Crystal	Space group	Method	Result
FeSn2	C2/m	r2SCAN	resistivity times mean free path along worst axis 19.8 ×10⁻¹⁶ Ω m²; spin polarisation of current 56 %
Lu2Ru3Si5	P4/mnc	r2SCAN	resistivity times mean free path along worst axis 71.8 ×10⁻¹⁶ Ω m²
La2In3	P4/mbm	r2SCAN	resistivity times mean free path along worst axis 30.3 ×10⁻¹⁶ Ω m²
Pd7InP2Te2	I4/mmm	r2SCAN	resistivity times mean free path along worst axis 67.0 ×10⁻¹⁶ Ω m²
Ta4VFe3	Pmmm	r2SCAN	resistivity times mean free path along worst axis 17.0 ×10⁻¹⁶ Ω m²
Nb8Au	I4/mmm	r2SCAN	resistivity times mean free path along worst axis 12.5 ×10⁻¹⁶ Ω m²
LaIrCuAl5	Imm2	r2SCAN	resistivity times mean free path along worst axis 21.9 ×10⁻¹⁶ Ω m²
Cu5Au4	P-1	r2SCAN	resistivity times mean free path along worst axis 10.6 ×10⁻¹⁶ Ω m²
AuSn4Sb	Cmcm	r2SCAN	resistivity times mean free path along worst axis 23.9 ×10⁻¹⁶ Ω m²
La2Ir3GaGe4	P-4m2	r2SCAN	resistivity times mean free path along worst axis 33.1 ×10⁻¹⁶ Ω m²
Y2MnFeSi2	P-4m2	r2SCAN	resistivity times mean free path along worst axis 33.9 ×10⁻¹⁶ Ω m²
In9Sn2Bi	P4/mmm	r2SCAN	resistivity times mean free path along worst axis 9.94 ×10⁻¹⁶ Ω m²
Ca6Zn2Sn	Immm	r2SCAN	resistivity times mean free path along worst axis 54.1 ×10⁻¹⁶ Ω m²
Ca3Pd3Cu2	Cmcm	r2SCAN	resistivity times mean free path along worst axis 23.3 ×10⁻¹⁶ Ω m²
ordered Hf0.5Ti0.5C	R-3m	r2SCAN	resistivity times mean free path along worst axis 26.0 ×10⁻¹⁶ Ω m²
Mg3Rh2In	Cmmm	r2SCAN	resistivity times mean free path along worst axis 29.5 ×10⁻¹⁶ Ω m²